When heavily doped β-Ga2O3 (C2/m) in which Mo occupies 2.5% of the Ga positions (N_Mo = 9.5×10²⁰ cm⁻³) (periodic array of neutral dopants, site beside 6 O, at the undoped r2SCAN lattice, no spin-orbit coupling) is calculated with DFT (r2SCAN) (remark: not checked against measurements), the calculated mean energy of the second-lowest majority-spin Mo d level in the gap (above the valence band edge) is 2.66 eV, the calculated bottom of the second-lowest majority-spin Mo d level in the gap (above the valence band edge) is 2.62 eV, the calculated top of the second-lowest majority-spin Mo d level in the gap (above the valence band edge) is 2.70 eV, the filling of the second-lowest majority-spin Mo d level in the gap is 100 % and the share on Mo of the second-lowest majority-spin Mo d level in the gap is 79 %. We ran TASK on r²SCAN geometries on tetragonal SnO2 (P42/mnm) with 4.17% of the Sn atoms replaced by Mo (1.1×10²¹ cm⁻³) (periodic array of neutral dopants, at the undoped r2SCAN lattice, no spin-orbit coupling) (remark: not checked against measurements) and found that its calculated mean energy of the second-lowest majority-spin Mo d level in the gap (above the valence band edge) is 2.53 eV, its calculated bottom of the second-lowest majority-spin Mo d level in the gap (above the valence band edge) is 2.50 eV, its calculated top of the second-lowest majority-spin Mo d level in the gap (above the valence band edge) is 2.55 eV, its filling of the second-lowest majority-spin Mo d level in the gap is 100 % and its share on Mo of the second-lowest majority-spin Mo d level in the gap is 72 %. When tetragonal SnO2 (P42/mnm) with 6.25% of the Sn atoms replaced by Mo (1.7×10²¹ cm⁻³) (periodic array of neutral dopants, at the undoped r2SCAN lattice, no spin-orbit coupling) is calculated with HSE06 on r²SCAN geometries (remark: not checked against measurements), the calculated mean energy of the second-lowest majority-spin Mo d level in the gap (above the valence band edge) is 2.12 eV, the calculated bottom of the second-lowest majority-spin Mo d level in the gap (above the valence band edge) is 2.10 eV, the calculated top of the second-lowest majority-spin Mo d level in the gap (above the valence band edge) is 2.14 eV, the filling of the second-lowest majority-spin Mo d level in the gap is 100 % and the share on Mo of the second-lowest majority-spin Mo d level in the gap is 70 %.